Computed values

Task: estimate the r2SCAN result for a (11-20)-oriented surface of trigonal InGaPSb (P3m1) (slab thickness = 6.3 Å).
Answer: calculated E_g 0.9 eV

Q: What does TPSS give for neutral interstitial Cu in tetragonal RbCu4S3 (P4/mmm) (32-atom simulation cell, with respect to the elemental phases) (remark: doubtful: it includes the strain energy of another functional's geometry)?
A: The defect formation enthalpy ΔH_f is 0.7 eV.

When Al0.5In0.5N (alloy, wurtzite, P63mc) is measured, the optical gap is 2.56 eV (film, sputtered on sapphire, degenerate n-type 10^20-10^21 cm-3, Burstein-Moss shifted).
Q: What does r2SCAN+D3(BJ) give for trigonal InAlN2 (P3m1)?
A: The calculated largest E_g near the Fermi energy is 1.367 eV and the calculated occupied-unoccupied gap is 1.367 eV.

In the lab, undoped Cu3TaS4 (sulvanite, P-43m) shows a band gap of 2.75 eV.
Q: What does r2SCAN give for As substituting for S in sulvanite-type Cu3TaS4 (P-43m) (6.25% As)?
A: The calculated largest E_g near the Fermi energy is 1.875 eV and the calculated occupied-unoccupied gap is 0.000 eV.

Q: What does HSE03 give for SiGe3O8 (C2)?
A: The calculated largest E_g near the Fermi energy is 5.427 eV and the calculated occupied-unoccupied gap is 5.427 eV.

In the lab, CdTe (F-43m) shows an electron affinity of 4.5 eV (300 K).
Q: What does PBE give for a (10-10)-oriented surface of hexagonal CdTe (slab thickness = 12.1 Å)?
A: The E_vac − E_CBM is 4.1 eV.

Q: What does SCAN give for Si2CGe (P1)?
A: The electronic DOS in a window of about ±0.4 eV centered on the Fermi energy is 0.148 states/eV per atom.

Q: What does PBE give for a (010)-oriented surface of orthorhombic TiNbSi2 (Immm) (slab thickness = 9.1 Å)?
A: The mean nearest-neighbour (NN) spacing is 2.589 angstrom, the height difference between the highest and lowest nuclei in the film is 6.792 angstrom and the shortest interatomic distance d_min is 2.571 angstrom.

Task: estimate the revPBE+D3(BJ) result for the (010) surface of Sb2STe2 (C2/m) (8.3 Å film).
Answer: ionization potential (IP) 4.9 eV

Q: What does PBE give for Sb incorporated on the Si sublattice (site 3 of 3) in tetragonal VSi5C6 (P-4m2) (20% Sb-doped)?
A: The electronic DOS in a window of about ±0.4 eV centered on the Fermi energy is 0.349 states/eV per atom.

Task: estimate the PBE result for Ba incorporated on the Y sublattice in rhombohedral YAlO3 (R-3c) (25% Ba-doped).
Answer: a-axis lattice constant 5.369 angstrom, unit-cell parameter c 13.04 angstrom, mean dopant-site bond length (CN = 3) 2.572 angstrom and ΔV/V (per-atom volumes) 4.727 %

Task: estimate the PBE result for a thin (110)-oriented layer of ScAlN2 (film thickness ~8 Å, {100}-oriented with respect to the parent cubic axes).
Answer: E_vac − E_CBM 2.2 eV

Task: estimate the PBE+D3(BJ) result for a sheet of Bi2Pd (I4/mmm) (1 layer).
Answer: cleaving energy 1.0 J m⁻²

Task: estimate the PBE+D3 result for Ge substituting for Si (6-fold site) in γ-Si3N4 (Fd-3m) (1 in 12) (remark: doubtful: it includes the strain energy of another functional's geometry).
Answer: substitution energy 3.2 eV

Q: What does PBE give for orthorhombic NbAsO5 (Pnma)?
A: The mean atomic volume is 16 Å³ per atom.

Q: What does LDA give for Nb substituting for Ta in C15 TaCo2 (Fd-3m) (1 in 8) (remark: doubtful)?
A: The total magnetization of the cell is 0.002 μ_B.

Task: estimate the PBEsol result for monoclinic Tl3AsSe2S (Cm).
Answer: ρ_calc 7.752 g cm⁻³, mean nearest-neighbour (NN) spacing 2.649 angstrom, a-axis lattice constant 7.242 angstrom, unit-cell parameter b 9.602 angstrom, unit-cell parameter c 6.077 angstrom and lattice parameter β (conventional cell) 117.1 degrees

Q: What does r2SCAN+D3(BJ) give for neutral interstitial O in rhombohedral ZrSiC2 (R3m) (64-atom simulation cell, with respect to the elemental phases)?
A: The defect formation enthalpy ΔH_f is -2.8 eV.

Q: What does PBEsol give for rhombohedral Li2NbOsO6 (R-3)?
A: The ρ_calc is 6.299 g cm⁻³, the mean nearest-neighbour (NN) spacing is 1.957 angstrom, the a-axis lattice constant is 5.135 angstrom, the unit-cell parameter c is 13.61 angstrom, the average distance from Os to its 6 nearest neighbors is 1.941 angstrom and the average distance from Nb to its 6 nearest neighbors is 1.977 angstrom.

Task: estimate the PBEsol result for HfMo2TiO8 (P2/m).
Answer: formation energy from the elements -2.6 eV/atom

Task: estimate the rev-vdW-DF2 result for a 2D sheet of monoclinic ZrSnS4 (P2/m) (2L).
Answer: E_vac − E_CBM 6.6 eV

Task: estimate the r2SCAN result for Ca3Ag2AuPSb2 (Pm).
Answer: mean atomic volume 23 Å³ per atom

Q: What does rev-vdW-DF2 give for a neutral C monovacancy (site 3 of 5) in monoclinic HfTa3WC5 (Cm) (30-atom simulation cell, with respect to the elemental phases) (remark: doubtful: it includes the strain energy of another functional's geometry)?
A: The defect formation enthalpy ΔH_f is 0.6 eV.

Task: estimate the HSE06+D3(BJ) result for a (100)-oriented surface of tetragonal Al5P3Sb2 (I-4m2) (slab thickness = 4.1 Å).
Answer: ionization potential (IP) 5.4 eV